Simulation summary

| Formula | Symmetry | Case | Theory | Enthalpy relative to the rocksalt structure [meV/atom] |
|---|---|---|---|---|
| VN | No. 186 | at 9 GPa | MACE-MPA-0 (machine-learned potential) | 237.5 |